BEEF-vdW run on Sr-Hg-In-Bi compound SrHg2InBi [C2/m] finished: E_f = -0.2 eV per atom
PBEsol run on GeO8Si2Zr [Cm] finished: E_f = -2.5 eV per atom
PBEsol run on calcium cobalt silicide (CaCo2Si2) [I4/mmm] finished: E_f = -0.7 eV per atom
PET-OMat-S (machine-learned potential) run on nickel antimonide (Ni3Sb) [I4/mmm] finished: E_f = -0.1 eV per atom; vs experiment: Ni3Sb (δ, Pmmn): formation enthalpy = -75.3 kJ/mol
OFR2 run on calcium copper aluminum germanide (CaCuAl4Ge2) [R-3m] (remark: doubtful: it includes the strain energy of another functional's geometry) finished: E_f = -0.4 eV per atom
r2SCAN run on Mg-Ni-Ga compound Mg2NiGa3 [R-3m] finished: E_f = -0.2 eV per atom
SevenNet-l3i5 (machine-learned potential) run on HgN3O6Tl [R3] finished: E_f = -0.3 eV per atom
PBEsol+D3(BJ) run on AgAlSTe [C2], C2-type ordering (remark: doubtful: it includes the strain energy of another functional's geometry) finished: E_f = -0.4 eV per atom